DFT results

hydroxylated anatase TiO₂ (001) facet with 4.7 singly coordinated OH groups per nm², surface Ti atom (bonded to 4 O, and to 2 N of the adsorbate; 1.4 Å below the adsorbate-free surface's top heavy atom) beside the adsorbed product of the step OH* + N2H4 → NHNH2* + H2O, coverage 0.78 per nm² / PBEsol ΔSCF on r²SCAN+rVV10 geometries (remark: the real surface's full reconstruction is left out; the product may have lower forms; less sure for a transition metal in a compound) / Ti 2p3/2 BE shift from the substrate signal -0.60 eV